hydroxylated α-cristobalite SiO2(101) (single silanols, 4.9 OH/nm²), band of the O-H stretch of weakly hydrogen-bonded OH bonded to Si (one mode per cell) at the reacting site before the step O-Hf(C5H5)(NMe2)(OH)* + H2O → O-Hf(C5H5)(OH)2* + HNMe2 (earlier: HfCp(NMe2)3 binds at O-H and loses NMe2 as HNMe2, then H2O replaces the grafted group's NMe2 with OH, releasing HNMe2), 1.6 nm² supercell
functional: DFT (PBEsol)
remark: such values missed their lab check in r2SCAN+rVV10
harmonic wavenumber: 3527 cm-1